Simulation summary

With DFT (r2SCAN), we obtain for AuCa8P5 (I-4, No. 82) a r2SCAN gap without the coupling of 1.36 eV. With DFT (r2SCAN), we obtain for SnBi2Tl2O6 (P-3, No. 147) a r2SCAN gap without the coupling of 1.84 eV. Calculations on BaLa4Si3O13 (P63) with DFT (r2SCAN) yield a r2SCAN gap without the coupling of 5.17 eV. With DFT (r2SCAN), we obtain for In2Li2Se3S (C2, No. 5) a r2SCAN gap without the coupling of 2.24 eV. With DFT (r2SCAN), we obtain for AlTe (Fmm2) a r2SCAN gap without the coupling of 1.20 eV. Calculations on Cd5SrCl12 (C2/m, No. 12) with DFT (r2SCAN) yield a r2SCAN gap without the coupling of 4.24 eV. With DFT (r2SCAN), we obtain for ZnK2O2 (Ibam, No. 72) a r2SCAN gap without the coupling of 2.67 eV. Calculations on CaCF (C2/m, No. 12) with DFT (r2SCAN) yield a r2SCAN gap without the coupling of 4.01 eV.